Relaxed structures from a DFT study of interstitial O near the interface of monoclinic HfO2(001) on amorphous SiO2

They can include metastable forms and reference structures, such as a clean host or a free molecule. Learned potentials proposed many of the starting structures, and made any amorphous part.

A periodic cell (Hf50O179Si39, charge -1, net moment 1 μB), relaxed in HSE06:
268
Lattice="11.4649 0 0 0.1224 11.5557 0 0 0 26.6217" pbc="T T T"
O 10.512 1.866 0.134
O 0.587 4.079 0.109
O 7.984 8.953 0.135
O 3.422 11.285 0.062
O 7.102 6.444 0.165
O 1.153 6.748 0.239
O 2.879 8.602 0.159
O 6.09 3.989 0.318
O 9.658 5.329 0.45
O 2.794 2.261 0.534
O 0.595 9.332 0.529
O 7.439 0.231 0.686
Hf 5.683 11.32 0.675
Hf 9.985 9.055 0.976
Hf 3.35 6.702 1.134
Hf 7.649 4.619 1.203
Hf 0.795 2.238 1.253
Hf 9.095 0.862 1.43
Hf 4.687 3.131 1.41
O 5.255 6.791 1.393
Hf 0.07 5.588 1.603
Hf 6.875 7.87 1.648
Hf 2.413 10.101 1.575
O 1.202 0.32 1.801
O 8.299 2.75 1.808
O 3.457 4.751 1.766
O 5.799 9.611 1.819
O 10.602 7.368 2.019
O 5.474 1.442 2.405
O 10.112 10.721 2.413
O 0.876 3.781 2.588
O 3.256 8.378 2.638
O 7.803 6.123 2.652
O 8.599 8.683 2.721
O 10.824 1.755 2.759
O 6.252 4.065 2.824
O 1.718 6.293 2.786
O 3.892 10.968 2.76
O 8.174 0.62 3.321
O 3.536 2.821 3.312
O 10.355 5.15 3.279
O 1.233 9.746 3.287
Hf 0.209 0.005 3.661
Hf 7.139 2.348 3.658
Hf 2.613 4.584 3.708
Hf 9.471 6.992 3.738
O 6.067 7.668 3.661
Hf 4.883 9.312 3.726
Hf 3.994 1.018 4.054
Hf 8.664 10.328 4.081
Hf 10.848 3.358 4.175
Hf 6.317 5.714 4.199
Hf 1.77 7.945 4.157
O 1.939 0.772 4.434
O 6.652 10.158 4.41
O 8.848 3.079 4.522
O 4.298 5.45 4.453
O 11.231 7.576 4.582
O 5.873 1.343 5.06
O 1.301 3.626 5.134
O 10.546 10.559 5.061
O 8.233 5.948 5.209
O 3.652 8.244 5.184
O 11.148 1.471 5.349
O 4.382 10.707 5.345
O 6.597 3.798 5.39
O 2.04 6.077 5.416
O 8.945 8.408 5.379
O 3.601 2.006 5.948
O 1.367 8.983 5.939
O 8.29 11.287 5.949
O 10.498 4.379 5.992
O 5.948 6.547 6.12
Hf 1.598 1.736 6.286
Hf 10.848 8.634 6.338
Hf 6.29 10.986 6.28
Hf 8.475 4.076 6.354
Hf 3.92 6.366 6.37
Hf 9.905 0.426 6.715
Hf 5.321 2.755 6.713
Hf 3.119 9.661 6.744
Hf 0.77 5.07 6.795
Hf 7.696 7.353 6.8
O 8.964 2.24 7.14
O 4.323 4.516 7.118
O 6.686 9.123 7.075
O 2.132 11.441 7.055
O 11.306 6.863 7.245
O 6.214 1.056 7.672
O 1.647 3.36 7.732
O 10.878 10.285 7.66
O 8.574 5.659 7.82
O 3.999 7.964 7.781
O 4.782 10.534 7.934
O 0.106 1.295 7.959
O 7.015 3.637 7.998
O 2.446 5.929 8.043
O 9.349 8.205 8.033
O 8.838 0.098 8.536
O 2.013 9.308 8.518
O 4.297 2.445 8.559
O 11.159 4.719 8.643
O 6.68 7.058 8.708
Hf 7.912 1.881 8.898
Hf 5.666 8.818 8.929
Hf 1.092 11.116 8.874
Hf 3.319 4.208 8.962
Hf 10.23 6.523 9.066
Hf 4.707 0.604 9.283
Hf 0.161 2.898 9.375
Hf 7.103 5.217 9.441
Hf 2.492 7.561 9.448
Hf 9.382 9.84 9.354
O 2.708 0.267 9.671
O 7.389 9.568 9.71
O 5.091 4.913 9.848
O 9.636 2.452 9.878
O 0.529 7.117 9.926
O 11.26 10.137 10.213
O 6.589 0.849 10.261
O 2.022 3.183 10.314
O 8.96 5.404 10.44
O 4.424 7.746 10.395
O 7.337 3.302 10.536
O 5.138 10.235 10.513
O 0.466 0.997 10.555
O 2.828 5.605 10.633
O 9.692 7.934 10.72
O 4.32 1.619 11.077
O 2.111 8.845 11.11
O 8.97 10.953 11.145
O 11.254 3.869 11.265
Hf 2.323 1.212 11.524
O 6.706 6.117 11.517
Hf 9.219 3.632 11.592
Hf 4.705 5.933 11.613
Hf 7.061 10.461 11.593
Hf 0.118 8.266 11.7
Hf 6.131 2.204 11.791
Hf 10.753 11.538 11.831
Hf 3.852 9.47 11.895
Hf 1.559 4.592 12.021
O 7.518 8.752 12.347
Hf 8.411 7.025 12.353
O 3.021 11.144 12.353
O 5.006 3.858 12.483
O 1.461 6.887 12.573
O 11.015 9.845 12.719
O 9.63 1.649 12.809
O 2.538 2.89 12.85
O 7.198 0.673 12.884
O 7.609 3.074 13.046
O 4.006 7.714 12.998
O 9.357 4.931 13.106
O 10.478 7.071 13.15
O 5.457 10.506 13.086
O 0.676 0.65 13.165
O 3.287 5.394 13.261
Si 3.996 3.108 13.535
O 4.776 1.602 13.604
Si 8.239 1.706 13.648
O 0.486 4.787 13.649
Si 2.718 6.885 13.58
Si 10.6 5.592 13.92
Si 5.024 0.053 14.229
O 8.042 6.918 14.333
O 1.599 9.814 14.266
Si 0.805 11.264 14.465
O 3.899 3.523 15.048
O 2.316 7.399 15.063
O 10.773 10.988 15.08
O 3.912 11.051 15.068
O 8.18 1.684 15.273
O 6.119 0.251 15.389
O 10.449 5.434 15.524
Si 1.617 8.786 15.528
O 8.963 9.055 15.574
O 1.493 0.392 15.716
Si 8.179 7.627 15.751
O 11.537 8.611 15.938
Si 10.35 9.726 16.014
Si 6.874 1.383 16.237
Si 2.886 11.118 16.292
O 6.72 7.87 16.379
O 5.982 2.736 16.457
Si 4.589 3.583 16.489
O 2.444 9.591 16.676
O 4.739 5.16 16.786
O 8.919 6.8 16.962
Si 10.204 5.835 17.061
O 3.5 2.962 17.496
O 10.24 10.251 17.521
O 3.4 0.315 17.557
O 4.52 7.717 17.609
O 7.2 0.757 17.69
O 11.474 6.639 17.654
Si 6.039 8.296 17.762
Si 4.103 6.171 17.889
O 6.304 9.876 17.892
O 2.511 6.043 18.004
O 10.025 4.595 18.129
Si 3.063 1.683 18.36
O 1.492 1.694 18.689
Si 7.028 11.066 18.714
Si 1.135 6.377 18.769
O 6.581 7.626 19.146
Si 10.064 10.55 19.081
O 4.782 5.694 19.269
O 10.741 0.346 19.43
O 8.466 10.669 19.366
Si 10.687 4.333 19.616
O 3.974 1.729 19.672
O 0.631 5.136 19.673
O 1.321 7.681 19.685
Si 0.378 1.442 19.841
O 5.955 11.395 19.87
O 11.001 2.801 19.977
Si 6.032 6.378 20.018
O 10.751 9.369 19.954
O 7.227 5.314 20.176
Si 0.73 8.902 20.535
O 1.827 10.105 20.466
Si 4.824 0.803 20.675
O 9.708 4.851 20.786
O 1.181 0.981 21.189
Si 8.241 5.02 21.406
O 3.686 -0.001 21.538
O 5.832 1.753 21.481
O 5.432 6.792 21.469
Si 2.209 11.23 21.585
O 7.724 3.636 22.128
O 5.191 4.194 22.072
O 0.562 8.485 22.091
Si 6.243 3.006 22.395
O 8.201 6.329 22.371
Si 5.064 5.718 22.626
O 1.751 10.611 23.026
O 3.613 5.891 23.253
Si 0.772 9.352 23.442
O 6.118 5.884 23.832
Si 7.523 6.655 23.832
O 6.099 2.391 23.895
O 10.811 9.867 23.962
O 7.266 8.189 24.238
O 10.151 0.753 24.34
O 1.883 4.505 24.445
O 11.233 3.048 24.466
O 8.314 10.471 24.496
O 3.525 1.456 24.583
O 1.364 8.437 24.629
Si 3.335 5.146 24.679
O 11.03 5.633 24.808
Si 9.838 10.817 24.817
Si 4.858 2.38 24.92
O 8.509 5.924 24.851
O 4.303 3.88 24.951
Si 0.464 4.358 25.118
Si 11.102 1.659 25.234
Si 7.343 9.434 25.293
O 1.135 1.105 25.677
Si 9.823 6.24 25.697
O 5.971 10.175 25.673
O 3.506 6.151 25.871
Si 2.775 1.085 25.978
O 10.152 7.769 26.003
Si 1.382 8.229 26.228
O 5.193 1.714 26.373
O 10.007 10.812 26.427

A periodic cell (Hf50O179Si39, charge -2), relaxed in HSE06:
268
Lattice="11.4649 0 0 0.1224 11.5557 0 0 0 26.6217" pbc="T T T"
O 0.7 4.058 0.098
O 2.865 8.649 0.111
O 7.949 9.084 0.147
O 3.443 11.31 0.065
O 10.518 1.872 0.151
O 6.125 4.13 0.337
O 7.953 6.514 0.32
O 1.184 6.771 0.289
O 0.574 9.333 0.52
O 7.441 0.312 0.627
O 2.816 2.273 0.551
O 9.75 5.04 0.57
Hf 5.706 11.33 0.659
Hf 3.401 6.74 1.045
O 5.292 6.996 0.974
Hf 9.963 9.016 0.956
Hf 0.815 2.251 1.245
Hf 7.727 4.626 1.264
Hf 9.104 0.848 1.425
Hf 4.747 3.177 1.412
Hf 6.927 7.808 1.549
Hf 0.079 5.56 1.571
Hf 2.412 10.107 1.552
O 1.203 0.316 1.793
O 3.564 4.831 1.791
O 5.882 9.659 1.826
O 8.301 2.723 1.86
O 10.596 7.327 2.025
O 5.481 1.443 2.398
O 10.116 10.725 2.429
O 0.894 3.78 2.587
O 3.263 8.374 2.594
O 7.77 6.079 2.744
O 8.612 8.658 2.734
O 3.895 10.959 2.748
O 10.836 1.755 2.769
O 1.722 6.28 2.819
O 6.241 4.03 2.863
O 8.139 0.572 3.306
O 3.525 2.821 3.279
O 10.385 5.141 3.325
O 1.244 9.739 3.278
O 5.957 7.568 3.518
Hf 0.332 11.549 3.645
Hf 7.154 2.321 3.659
Hf 2.624 4.598 3.695
Hf 9.49 6.97 3.737
Hf 4.912 9.296 3.662
Hf 3.996 1.021 4.023
Hf 1.784 7.935 4.128
Hf 8.678 10.298 4.071
Hf 10.861 3.352 4.173
Hf 6.324 5.687 4.235
O 1.945 0.766 4.43
O 6.673 10.058 4.447
O 8.859 3.054 4.547
O 4.305 5.402 4.505
O 11.243 7.58 4.586
O 5.871 1.317 5.059
O 1.309 3.621 5.136
O 10.552 10.542 5.065
O 3.658 8.228 5.164
O 8.242 5.931 5.253
O 4.394 10.693 5.33
O 11.157 1.452 5.357
O 6.61 3.778 5.422
O 2.045 6.073 5.436
O 8.957 8.389 5.397
O 3.607 2.018 5.932
O 1.381 8.979 5.934
O 8.293 11.292 5.938
O 10.511 4.355 6.017
O 5.953 6.592 6.112
Hf 1.607 1.728 6.271
Hf 10.867 8.625 6.33
Hf 6.292 10.967 6.265
Hf 8.491 4.06 6.366
Hf 3.923 6.362 6.368
Hf 9.908 0.411 6.706
Hf 5.323 2.741 6.712
Hf 3.133 9.652 6.716
Hf 0.78 5.059 6.791
Hf 7.716 7.344 6.814
O 4.354 4.521 7.147
O 6.716 9.124 7.108
O 2.148 11.437 7.055
O 8.98 2.226 7.16
O 11.312 6.852 7.254
O 6.221 1.049 7.676
O 1.658 3.354 7.737
O 10.886 10.279 7.663
O 8.585 5.649 7.848
O 4.007 7.966 7.78
O 4.791 10.528 7.932
O 0.117 1.287 7.964
O 7.03 3.626 8.018
O 2.457 5.923 8.055
O 9.361 8.194 8.05
O 8.838 0.08 8.538
O 2.019 9.298 8.511
O 4.293 2.429 8.558
O 11.17 4.71 8.66
O 6.677 7.041 8.719
Hf 7.92 1.867 8.9
Hf 5.676 8.811 8.925
Hf 1.102 11.105 8.863
Hf 3.328 4.201 8.961
Hf 10.242 6.512 9.069
Hf 4.718 0.593 9.277
Hf 0.17 2.886 9.371
Hf 7.112 5.205 9.448
Hf 2.499 7.56 9.438
Hf 9.389 9.832 9.353
O 2.72 0.249 9.677
O 7.4 9.547 9.731
O 9.646 2.436 9.894
O 5.099 4.894 9.868
O 0.539 7.114 9.933
O 11.264 10.128 10.216
O 6.595 0.837 10.269
O 2.026 3.17 10.318
O 4.424 7.735 10.4
O 7.348 3.29 10.548
O 8.964 5.399 10.463
O 5.146 10.225 10.516
O 0.475 0.986 10.556
O 2.832 5.592 10.641
O 9.701 7.922 10.734
O 4.328 1.616 11.077
O 2.116 8.847 11.111
O 8.975 10.949 11.152
O 11.261 3.859 11.275
Hf 2.333 1.202 11.515
O 6.708 6.114 11.53
Hf 9.228 3.623 11.597
Hf 4.708 5.928 11.614
Hf 7.07 10.449 11.598
Hf 0.125 8.264 11.699
Hf 6.137 2.196 11.792
Hf 10.759 11.534 11.826
Hf 3.854 9.466 11.892
Hf 1.565 4.582 12.019
Hf 8.421 7.013 12.348
O 7.535 8.745 12.364
O 3.033 11.142 12.365
O 5.011 3.848 12.499
O 1.465 6.89 12.579
O 11.028 9.846 12.724
O 9.635 1.637 12.824
O 2.54 2.881 12.846
O 7.201 0.666 12.893
O 4.008 7.72 13.008
O 7.613 3.068 13.054
O 9.37 4.918 13.119
O 5.464 10.492 13.096
O 0.681 0.648 13.164
O 10.485 7.066 13.159
O 3.293 5.394 13.269
Si 3.995 3.091 13.534
O 4.779 1.589 13.605
Si 2.722 6.884 13.584
Si 8.241 1.701 13.655
O 0.5 4.787 13.658
Si 10.612 5.588 13.925
Si 5.026 0.043 14.23
O 8.041 6.904 14.334
O 1.604 9.811 14.272
Si 0.806 11.259 14.46
O 3.868 3.487 15.051
O 2.318 7.398 15.07
O 10.775 10.986 15.079
O 3.914 11.05 15.078
O 8.174 1.685 15.283
O 6.117 0.249 15.395
O 10.458 5.434 15.531
Si 1.622 8.786 15.534
O 8.973 9.043 15.569
O 1.49 0.392 15.714
Si 8.176 7.623 15.743
O 11.544 8.616 15.952
Si 10.352 9.726 16.015
Si 6.864 1.388 16.24
Si 2.882 11.123 16.296
O 6.718 7.897 16.363
O 5.967 2.741 16.453
Si 4.569 3.582 16.484
O 4.705 5.168 16.744
O 2.446 9.596 16.683
O 8.9 6.787 16.959
Si 10.193 5.831 17.064
O 3.493 2.975 17.512
O 10.225 10.263 17.516
O 3.388 0.328 17.56
O 4.511 7.724 17.579
O 7.183 0.768 17.698
O 11.45 6.649 17.667
Si 6.027 8.309 17.745
Si 4.087 6.179 17.858
O 6.281 9.89 17.895
O 2.494 6.06 17.99
O 10.02 4.588 18.128
Si 3.052 1.692 18.371
O 1.479 1.703 18.699
Si 7.011 11.075 18.719
Si 1.122 6.384 18.77
O 6.57 7.63 19.119
Si 10.051 10.558 19.078
O 4.78 5.687 19.221
O 10.726 0.355 19.428
O 8.452 10.674 19.361
Si 10.676 4.34 19.623
O 3.96 1.733 19.682
O 0.626 5.135 19.667
O 1.31 7.686 19.686
Si 0.365 1.448 19.852
O 10.739 9.373 19.943
O 5.946 11.409 19.881
O 10.988 2.808 19.99
Si 6.018 6.378 19.988
O 7.214 5.315 20.135
Si 0.714 8.906 20.537
O 1.811 10.108 20.464
Si 4.81 0.811 20.692
O 9.69 4.876 20.776
O 1.166 0.978 21.196
Si 8.214 5.045 21.387
O 5.388 6.811 21.415
O 5.807 1.765 21.503
O 3.792 11.553 21.54
Si 2.193 11.224 21.595
O 5.179 4.23 22.028
O 7.705 3.654 22.098
O 0.533 8.488 22.085
O 8.124 6.369 22.318
Si 6.22 3.044 22.388
Si 5.017 5.752 22.589
O 1.738 10.594 23.027
O 3.541 5.895 23.16
Si 0.746 9.34 23.449
O 6.04 5.956 23.804
Si 7.506 6.624 23.829
O 6.068 2.478 23.899
O 10.797 9.875 23.967
O 7.306 8.158 24.302
O 10.168 0.766 24.351
O 1.711 4.66 24.351
O 11.18 3.091 24.489
O 8.314 10.493 24.467
O 3.534 1.455 24.588
Si 3.204 5.182 24.595
O 1.327 8.41 24.622
O 8.466 5.744 24.73
Si 9.833 10.835 24.827
Si 4.82 2.443 24.918
O 4.168 3.907 24.895
O 10.84 5.67 25.066
Si 11.099 1.698 25.244
Si 0.348 4.443 25.152
Si 7.339 9.469 25.283
O 5.957 10.221 25.621
O 1.143 1.143 25.678
O 3.414 6.184 25.779
Si 2.783 1.109 25.989
Si 9.457 6.206 25.955
O 10.055 7.731 26.07
Si 1.364 8.228 26.226
O 5.207 1.81 26.371
O 9.998 10.818 26.434

A periodic cell (Hf50O178Si39), relaxed in r2SCAN:
267
Lattice="11.4649 0 0 0.1224 11.5557 0 0 0 26.6217" pbc="T T T"
O 0.509 4.131 0.019
O 10.48 1.882 0.096
O 2.865 8.665 0.1
O 7.941 8.858 0.14
O 3.452 11.358 0.108
O 1.139 6.777 0.192
O 9.516 5.426 0.337
O 6.03 4.446 0.384
O 2.774 2.327 0.524
O 0.575 9.35 0.507
O 7.44 0.26 0.617
O 5.392 7.116 0.745
Hf 5.68 11.39 0.674
Hf 3.502 6.802 0.999
Hf 9.98 9.031 0.954
Hf 0.757 2.257 1.217
Hf 7.87 4.478 1.244
Hf 9.118 0.786 1.392
Hf 4.647 3.147 1.466
Hf 0.079 5.619 1.518
Hf 2.382 10.116 1.557
Hf 6.796 7.998 1.685
O 1.178 0.343 1.773
O 8.298 2.661 1.844
O 3.625 4.909 1.802
O 5.841 9.761 1.908
O 10.586 7.363 1.977
O 5.418 1.419 2.393
O 10.115 10.699 2.394
O 0.871 3.808 2.522
O 7.706 6.19 2.45
O 3.25 8.367 2.584
O 10.795 1.759 2.73
O 8.595 8.681 2.736
O 6.254 3.987 2.822
O 1.631 6.281 2.788
O 3.812 10.956 2.809
O 10.207 5.08 3.108
O 3.473 2.834 3.228
O 8.111 0.546 3.277
O 1.205 9.744 3.264
O 5.844 7.576 3.492
Hf 0.182 0.012 3.653
Hf 7.122 2.287 3.696
Hf 2.574 4.638 3.696
Hf 9.448 6.973 3.692
Hf 4.812 9.353 3.76
Hf 3.943 1.036 4.054
Hf 10.823 3.37 4.133
Hf 1.735 7.942 4.124
Hf 8.642 10.305 4.098
Hf 6.287 5.674 4.153
O 1.907 0.776 4.421
O 8.831 3.028 4.513
O 4.29 5.377 4.48
O 11.192 7.537 4.549
O 6.63 10.025 4.47
O 5.839 1.313 5.05
O 10.525 10.553 5.044
O 1.273 3.636 5.087
O 8.19 5.924 5.098
O 3.619 8.249 5.163
O 11.117 1.48 5.33
O 6.58 3.78 5.39
O 2.035 6.078 5.396
O 8.923 8.381 5.373
O 4.351 10.728 5.359
O 3.566 2.052 5.91
O 10.468 4.424 5.918
O 1.332 8.973 5.911
O 8.258 11.305 5.931
O 5.932 6.586 6.044
Hf 1.561 1.737 6.286
Hf 8.456 4.057 6.346
Hf 10.82 8.616 6.337
Hf 6.261 10.959 6.307
Hf 3.905 6.354 6.372
Hf 9.884 0.417 6.71
Hf 5.298 2.746 6.722
Hf 3.081 9.649 6.747
Hf 0.748 5.064 6.78
Hf 7.674 7.34 6.781
O 2.118 11.446 7.042
O 8.962 2.245 7.135
O 4.348 4.531 7.138
O 6.695 9.118 7.1
O 11.3 6.858 7.229
O 10.861 10.273 7.64
O 6.195 1.047 7.665
O 1.632 3.354 7.707
O 8.558 5.652 7.763
O 3.986 7.952 7.767
O 0.082 1.289 7.949
O 4.762 10.517 7.935
O 6.999 3.624 7.997
O 2.423 5.918 8.028
O 9.332 8.19 8.028
O 8.811 0.083 8.52
O 4.261 2.429 8.549
O 1.984 9.296 8.504
O 11.127 4.7 8.608
O 6.65 7.03 8.682
Hf 7.899 1.874 8.908
Hf 5.652 8.804 8.943
Hf 1.075 11.114 8.88
Hf 3.306 4.21 8.971
Hf 10.215 6.516 9.066
Hf 4.69 0.593 9.292
Hf 0.147 2.893 9.375
Hf 7.09 5.204 9.436
Hf 9.369 9.829 9.353
Hf 2.482 7.552 9.451
O 2.693 0.247 9.675
O 7.38 9.533 9.721
O 9.626 2.436 9.871
O 5.083 4.891 9.853
O 0.515 7.1 9.911
O 11.25 10.124 10.202
O 6.582 0.835 10.254
O 2.017 3.168 10.308
O 8.955 5.378 10.402
O 4.419 7.728 10.39
O 0.45 0.991 10.548
O 7.322 3.29 10.54
O 5.125 10.226 10.511
O 2.816 5.599 10.623
O 9.677 7.92 10.721
O 4.311 1.602 11.086
O 2.102 8.844 11.1
O 8.961 10.953 11.133
O 11.245 3.869 11.255
Hf 2.304 1.208 11.542
O 6.707 6.113 11.52
Hf 9.207 3.624 11.596
Hf 4.702 5.917 11.622
Hf 7.053 10.455 11.6
Hf 0.105 8.252 11.701
Hf 6.126 2.187 11.8
Hf 10.743 11.532 11.833
Hf 3.844 9.466 11.902
Hf 1.556 4.582 12.029
Hf 8.406 7.026 12.38
O 7.522 8.755 12.371
O 3.018 11.141 12.363
O 5.005 3.845 12.473
O 1.457 6.875 12.554
O 10.992 9.831 12.71
O 9.637 1.653 12.793
O 7.207 0.661 12.88
O 2.544 2.887 12.871
O 3.999 7.717 13.007
O 0.696 0.656 13.146
O 7.603 3.065 13.058
O 9.354 4.929 13.1
O 5.458 10.507 13.074
O 10.482 7.068 13.156
O 3.282 5.393 13.252
O 4.769 1.59 13.639
Si 8.249 1.695 13.649
Si 4.009 3.108 13.556
Si 2.705 6.882 13.58
O 0.48 4.776 13.651
Si 10.595 5.586 13.932
Si 5.034 0.028 14.247
O 1.593 9.808 14.256
O 8.08 6.929 14.362
Si 0.843 11.284 14.463
O 3.98 3.612 15.047
O 2.272 7.38 15.06
O 3.941 10.966 15.075
O 10.797 11.041 15.053
O 8.214 1.647 15.271
O 6.145 0.213 15.394
O 10.437 5.417 15.535
Si 1.579 8.774 15.523
O 8.928 9.149 15.517
O 1.555 0.395 15.705
Si 8.234 7.681 15.764
O 11.486 8.628 15.908
Si 10.331 9.783 15.98
Si 6.91 1.345 16.242
Si 2.915 11.073 16.303
O 6.02 2.695 16.45
O 6.782 7.833 16.435
Si 4.646 3.568 16.508
O 2.412 9.562 16.683
O 4.87 5.107 16.921
O 9.084 6.956 16.973
Si 10.298 5.897 17.069
O 3.516 2.909 17.445
O 10.223 10.314 17.486
O 3.458 0.258 17.562
O 0.203 6.601 17.576
O 7.246 0.738 17.7
O 4.608 7.684 17.706
Si 6.121 8.284 17.823
O 6.343 9.873 17.903
Si 4.245 6.129 18.021
O 2.659 5.96 18.12
O 10.05 4.714 18.191
Si 3.101 1.642 18.337
O 1.525 1.631 18.651
Si 7.062 11.058 18.734
Si 1.252 6.366 18.777
Si 10.085 10.551 19.063
O 6.712 7.66 19.215
O 10.762 0.337 19.449
O 4.95 5.717 19.415
O 8.494 10.652 19.396
Si 10.754 4.367 19.642
O 4.005 1.73 19.654
O 0.697 5.165 19.703
O 1.411 7.703 19.656
Si 0.409 1.44 19.812
O 11.05 2.811 19.897
O 10.799 9.341 19.876
O 5.982 11.393 19.887
Si 6.205 6.43 20.142
O 7.423 5.396 20.331
O 1.855 10.141 20.448
Si 0.778 8.917 20.487
Si 4.851 0.816 20.675
O 9.854 4.812 20.904
O 1.209 1.022 21.181
O 5.858 1.782 21.47
O 3.708 0.031 21.556
Si 8.4 4.97 21.552
O 5.672 6.855 21.621
Si 2.227 11.264 21.575
O 0.574 8.509 22.047
O 5.339 4.252 22.121
O 7.835 3.553 22.175
Si 6.318 2.998 22.408
Si 5.262 5.755 22.743
O 8.442 6.159 22.667
O 1.74 10.645 23.016
O 3.75 5.937 23.24
Si 0.762 9.374 23.4
O 6.1 2.38 23.9
O 10.792 9.866 23.938
O 6.288 5.813 24.001
Si 7.72 6.587 24.09
O 10.128 0.745 24.326
O 1.768 4.675 24.327
O 7.247 8.139 24.301
O 11.237 3.039 24.395
O 8.284 10.451 24.513
O 3.587 1.445 24.637
Si 3.275 5.179 24.589
O 1.349 8.448 24.587
O 10.769 5.587 24.689
Si 9.816 10.806 24.799
Si 4.876 2.44 24.927
O 4.223 3.904 24.93
Si 0.356 4.421 25.019
Si 11.083 1.672 25.193
Si 7.304 9.416 25.301
Si 9.597 6.336 25.549
O 1.126 1.125 25.663
O 5.95 10.18 25.713
O 3.405 6.164 25.803
O 10.146 7.807 25.941
Si 2.755 1.122 25.986
O 7.116 4.106 26.054
Si 1.365 8.256 26.184
O 5.278 1.925 26.437
O 9.976 10.808 26.422
